First-principles data

According to HSEsol, MgCd3Zn8Te12 (P1) has a net magnetic moment of 0.00 μB per atom.
According to a fit to the RPA's screening (on r²SCAN's bands), TiSn2O6 (P4_2/mnm, #136) has an inverse range of the screening of 1.42 Å⁻¹.
According to r²SCAN+rVV10, InAsTe3 (Cm) has a formation energy of -0.18 eV per atom.
According to r²SCAN+rVV10, the (10-11) surface of skutterudite Sn3Ir2Te3 (R-3) has a surface energy of 1.03 J/m².
At the DFT-r2SCAN level, Ti3BiTe (P4/nmm) shows a volume of 24.7 Å³ per atom.
At the DFT-r2SCAN level, a neutral Sn vacancy in PdSn3 (Cmce) (Sn-rich) shows a formation energy of 0.48 eV.
According to DFT-r2SCAN, the (111) surface of Ba4CaMnSi8B4O28 (Fmm2) has a surface energy of 1.02 J/m².
At the DFT-r2SCAN level, Hf3SiO8 (P-43m, #215) shows a bulk modulus of 253 GPa.
According to the study of a defect in HSE06 (with r²SCAN+rVV10's lattice and size correction), Mo at the Bi position (Mo_Bi) in SrBi2O4 (C2/m, #12) has a defect's donor level by HSE06, below the conduction-band bottom of 1.24 eV and a defect's deepest level by HSE06, from the nearer band edge of 1.80 eV.
At the DFT-r2SCAN level, Mg5In (R32, #155) shows a formation energy of -0.06 eV per atom.
According to DFT-r2SCAN, the (211) surface of V2FeGe (P42/mmc) has a work function of 4.07 eV.
At the r²SCANh level, Sr8Bi11AsO38 (P2) shows a net magnetic moment of 0.00 μB per atom.
At the DFT-r2SCAN level, the Zr4NiZn (001) surface (I422, #97) (no spin) shows a work function of 4.05 eV.
According to the study of a defect (r²SCAN+rVV10, against HSE06's band edges), interstitial O (O_i) in ordered Mg0.25Hg0.5Cd0.25S (I-42m, #121) has a defect's formation energy in mid-gap, under the growth that favours it of 2.07 eV and an interstitial's formation energy in mid-gap, from its element of -0.60 eV.
At the DFT-r2SCAN level, the ordered Cd0.2Zn0.8Te0.8S0.2 (100) surface (Imm2, #44) shows a surface energy of 0.33 J/m².
In the lab, InSbSe3 (α, orthorhombic) shows a density of 6.07 g/cm³. According to r²SCAN+rVV10, InSbSe3 (Pnma, #62) has a density of 5.80 g/cm³, an energy above competing phases of -10 meV/atom and a cohesive energy of 3.20 eV/atom.
At the r²SCAN+rVV10 level, TiTeS (P3m1) shows a surface energy of the lowest termination of the easiest face of 0.71 J/m².
According to DFT-r2SCAN, Hf24CrSi15 (Imm2, #44) has a volume of 18.0 Å³ per atom.
According to r²SCAN+D4, the (010) surface of BiGaSe3 (Ama2) has an ionization potential of 6.02 eV.
At the r²SCAN+rVV10 level, ordered Ba0.25Sr0.75TiO3 (Im-3m, #229) shows a net magnetic moment of 0.00 μB per atom.
According to r²SCAN+rVV10, Ag2SiTeS2 (Imm2) has a density of 5.02 g/cm³, an energy above competing phases of 109 meV/atom and a cohesive energy of 3.61 eV/atom.
According to DFT-r2SCAN, CdAlSbS (Pna2_1, #33) has a net magnetic moment of 0.00 μB per atom.
According to DFT-r2SCAN, the Mn5Si (310) surface (C2/m, #12) has a surface energy of 1.48 J/m².
At the G0W0@r²SCAN (with r²SCAN's spin-orbit coupling added) level, Sr3AlSb3 (Cmce, #64) shows a computed least direct gap by G0W0 with spin-orbit coupling of 1.18 eV and a computed excess of the least direct gap over the band gap by G0W0 with spin-orbit coupling of 0.00 eV.